Simulation summary

Calculations on CdSn$_{5}$O$_{6}$ (Cm) (ε = +1.5% along [100], all other strain components zero) with PBE+D3(BJ) yield a mean nearest-neighbor separation of 2.206 Å, a minimum first-shell distance around O of 2.162 Å and a maximum first-shell O–neighbour separation r$_{max}$ of 2.333 Å.
With PBEsol, we obtain for ordered ZrGe$_{0.5}$Si$_{0.5}$O$_{4}$ (I$\bar{4}$) (ε = -3.6% along [001], all other strain components zero) a mean nearest-neighbor separation of 1.780 Å, a minimum first-shell distance around Ge of 1.760 Å and a maximum first-shell Ge–neighbour separation r$_{max}$ of 1.760 Å.
Calculations on VHfCN (R3m) (-1.5% biaxial strain in the (0001) plane, other dimensions held) with PBEsol yield a mean nearest-neighbor separation of 2.113 Å, a minimum first-shell distance around Hf of 2.199 Å and a maximum first-shell Hf–neighbour separation r$_{max}$ of 2.207 Å.
With PBE, we obtain for Zn$_{3}$Ga$_{2}$O$_{6}$ (R3m) (shear strain of +3% between the [11$\bar{2}$0] and [1$\bar{1}$00] directions) a mean nearest-neighbor separation of 1.977 Å, a minimum first-shell distance around Zn of 1.991 Å and a maximum first-shell Zn–neighbour separation r$_{max}$ of 2.000 Å.
With rVV10, we obtain for Mn$_{2}$PBr (P3m1) (same cell size and shape as Mn$_{2}$PI) a mean nearest-neighbor separation of 2.398 Å and a Br-site bond length averaged over the 3 nearest neighbours of 2.658 Å.
With r2SCAN, we obtain for PbSiGe$_{2}$ (P$\bar{4}$m2) (same cell size and shape as SnSiGe$_{2}$) a mean nearest-neighbor separation of 2.485 Å and a Pb-site bond length averaged over the 4 nearest neighbours of 2.637 Å.
With PBEsol, we obtain for a free-standing 2D crystal of ScAsSe$_{2}$Te a mean nearest-neighbor separation of 2.716 Å, a thickness between the outermost atoms of 6.509 Å, a unit-cell parameter a of 3.850 Å and an As-site bond length averaged over the 6 nearest neighbours of 2.727 Å.
Calculations on ordered W$_{0.5}$Mo$_{0.5}$N (P3m1) (+1.5% equibiaxial strain in (0001), other strain components zero) with LDA yield a mean nearest-neighbor separation of 2.155 Å, a minimum first-shell distance around N of 2.131 Å and a maximum first-shell N–neighbour separation r$_{max}$ of 2.239 Å.
With PBE, we obtain for rhombohedral LaAlO$_{3}$ (+1.6% equibiaxial strain in (0001), other strain components zero) a mean nearest-neighbor separation of 2.057 Å, a minimum first-shell distance around O of 1.946 Å and a maximum first-shell O–neighbour separation r$_{max}$ of 1.946 Å.
Calculations on SnPb4SSe4 (I4mm) (+1% uniaxial strain along [100], other dimensions held) with rev-vdW-DF2 yield a mean nearest-neighbor separation of 3.020 Å, a minimum first-shell distance around Pb of 2.965 Å and a maximum first-shell Pb–neighbour separation r$_{max}$ of 3.159 Å.
Calculations on antiperovskite Y$_{3}$InC (+2.4% equibiaxial strain in (110), other strain components zero) with r2SCAN yield a mean nearest-neighbor separation of 2.693 Å, a minimum first-shell distance around In of 3.478 Å and a maximum first-shell In–neighbour separation r$_{max}$ of 3.562 Å.
With r2SCAN, we obtain for a free-standing 2D crystal of CuF$_{2}$ (same cell size and shape as AgF$_{2}$) a mean nearest-neighbor separation of 1.946 Å, a thickness between the outermost atoms of 1.645 Å and a Cu-site bond length averaged over the 4 nearest neighbours of 1.947 Å.
With PBEsol, we obtain for a free-standing 2D crystal of GaTe a mean nearest-neighbor separation of 2.548 Å, a thickness between the outermost atoms of 4.960 Å, a unit-cell parameter a of 4.067 Å and a Te-site bond length averaged over the 3 nearest neighbours of 2.668 Å.
With PBEsol, we obtain for Ba$_{3}$ZrTi$_{2}$O$_{9}$ (P4mm) (ε = +2.4% along [100], all other strain components zero) a mean nearest-neighbor separation of 2.154 Å, a minimum first-shell distance around Ti of 1.871 Å and a maximum first-shell Ti–neighbour separation r$_{max}$ of 2.076 Å.
Calculations on Sr$_{2}$ZrTaO$_{6}$ (P4/mmm) (same cell size and shape as Sr$_{2}$ZrVO$_{6}$) with PBEsol yield a mean nearest-neighbor separation of 2.148 Å and a Ta-site bond length averaged over the 6 nearest neighbours of 1.984 Å.
With PBEsol, we obtain for NaCsGeF$_{6}$ (F$\bar{4}$3m) (same cell size and shape as NaTlGeF$_{6}$) a mean nearest-neighbor separation of 1.998 Å and a Cs-site bond length averaged over the 12 nearest neighbours of 2.937 Å.